Calculated properties

When a N(C)⁰ center in Ti2CN [R-3m] (28-atom host supercell) is calculated with PBEsol, the D(E) averaged from about 0.4 eV below to about 0.4 eV above EF is 0.323 states/eV per atom. We ran PET-MAD-S 1.6+D3(BJ) (machine-learned potential) on a Bi(Se) center in ZnSe [I-4m2] ((001)-oriented, in-plane biaxial strain of -1%, 1 of 16 sites doped) and found that its substitutional energy is 3.05 eV. When a V(Si)⁰ center in HfPtSi [F-43m] (24-atom host supercell) is calculated with LDA, the calculated widest band gap in the vicinity of the Fermi level is 0.619 eV and the calculated HOMO-LUMO energy gap ΔEHL is 0.000 eV. When B2TaNbO8 [I-4m2] is calculated with MACE-MPA-0 (machine-learned potential), the transverse acoustic velocity vT in polycrystalline form is 4.595 km s⁻¹ and the Debye temperature from elastic wave velocities is 727.4 K.